A pair made of calcium incorporated on the aluminum sublattice and a hydrogen interstitial in aluminum nitride (charge +1, C1 symmetry) was studied in HSE06 at r²SCAN's lattice, where its length of the defect's H-N bond equals 1.023 Å and its H···N distance from the defect H atom to the nearest acceptor it points toward equals 2.108 Å.